Calculated properties

near-interface Si dangling bond with one Ge and two Si back-bonds at SiO₂-covered Si₀.₅Ge₀.₅(001) strained to Si, 0.8 Å into the Si0.5Ge0.5 from interface 2, total charge +1, reaction: Si-H + H on an anion → bare Si + H2; HISS (remark: one path at one site in one model; the H2 is bound to the site; the same calculation in HSE06 missed its lab check); transition state energy (ETS) with respect to the isolated neutral DB, gaseous H₂ and a hole at the Si₀.₅Ge₀.₅ valence band edge 0.76 eV; final-state energy relative to the isolated neutral dangling bond, gas-phase H₂ and a hole at the Si₀.₅Ge₀.₅ VBM 0.43 eV